Computed values

Compound, Symmetry, Case, Theory, Remark, Result
V_O–N complex near the a-ZrO₂/a-SiO₂ interface, -, 1.2 Å into the amorphous ZrO2 from interface 1, hybrid DFT (HSE06), one site in one model; the defect moves or rebonds away from this site; a lower structure may be missing; not checked against measurements, "passivation reaction energy (negative if exothermic) exchanging atoms with N2 molecules (Fermi level at mid-gap of amorphous ZrO2) 2.43 eV; passivation reaction energy (negative if exothermic) from NH3, releasing 3/2 H2 (Fermi level at mid-gap of amorphous ZrO2) 3.54 eV"
migration of the F atom deeper into Ru at its (101̄0) surface, -, "1.4 F atoms/nm², from its most stable site up to 2.15 Å deep to that 2.15 to 4.3 Å deep", RPBE + harmonic transition-state theory on rescaled rev-vdW-DF2 geometries and vibrations, not checked against measurements; a host atom moved far off its site, log10 of the rate constant in s⁻¹ (200 °C) -12.3; log10 of the rate constant in s⁻¹ (300 °C) -8.0; log10 of the rate constant in s⁻¹ (400 °C) -5.0
IrSi (iridium silicide), "Pnma, #62", "freestanding 3.14-nm-thick (001)-oriented thin film, 40 atomic layers, both faces Si-terminated and cut 0.89 Å above the next Ir layer", RPBE on rescaled r2SCAN geometries, not checked against measurements, excess energy over the bulk crystal (0 K) 0.113 eV/atom; excess energy per nominal surface area (0 K) 1.98 J/m²
alpha-quartz SiO2, P3221, "C on Si's site next to interstitial H, net spin 1 μB at charge 0 and 0 μB at charge -1, in a metastable form at charge 0", DFT (r2SCAN), one charge is never the lowest (negative U), mass-weighted displacement ΔQ between the charge states (0/-1) 2.46 amu^½ Å; largest displacement of an atom between the charge states (0/-1) 0.49 Å
amorphous In-Ga-Zn oxide (In:Ga:Zn = 2:1:3), -, "O atom (bonded to 2 In, 1 Ga and 1 Zn; 3.23 Å from the defect) at an O vacancy (charge 0; the missing O was bonded to 3 In and 1 Zn; nearest metals Zn at 1.9 Å, In at 1.9 Å, In at 2.1 Å, In at 2.3 Å and Ga at 3.3 Å)", LAK on r2SCAN geometries, such values missed their lab check; a learned potential made the glass, quadrupole coupling C_Q of ¹⁷O -2.22 MHz
theta-Al₂O₃, -, "Ga_Al–v_O, charge +1, spin 1/2, on the Al site with 4 O at a mean 1.77 Å and the O site with 3 Al at a mean 1.83 Å, about Cs symmetry, nucleus: O with 2 Al at 1.75 to 1.87 Å and 1 Ga at 1.83 Å, 1.83 Å from the atom with the most spin, mean of 2 alike", PBEsol on HSE06 geometries, this charge is never the stable one, isotropic ¹⁷O hyperfine coupling a -32.2 MHz; axial ¹⁷O hyperfine coupling b (A∥ = a + 2b) -11.4 MHz; quadrupole coupling eQVzz/h of ¹⁷O 4.84 MHz; net spin on the atom (in its Voronoi cell) 0.069 electrons
bare monoclinic HfO2(-111), -, "S atom (bonded to H and C, and to Hf of the surface; donating an H bond to O) of intact adsorbed BuSH, coverage 0.76 per nm²", PBEsol ΔSCF on r2SCAN+rVV10 geometries, not checked against measurements, core-level S 2p3/2 binding-energy shift (relative to S bonded to H and C in gaseous BuSH) -0.67 eV
bilayer of GaSe-type Ga2SeTe (Se-Ga-Ga-Te from the bottom) on ZrSe2 sliding from AbC AbbA to AbC BccB stacking, -, "sites lettered from the bottom, anions in capitals, strained to a common lattice", DFT-LDA, "not checked against measurements; rough, as the gap is nearly or fully closed; the LDA lacks long-range dispersion", interlayer binding energy (in AbC AbbA stacking) 12.44 meV/Å²